Calculated properties

crystal; space group; functional; heat of formation [eV/atom]
HgKNaO2; P4/nmm, no. 129; r2SCAN meta-GGA; -1.18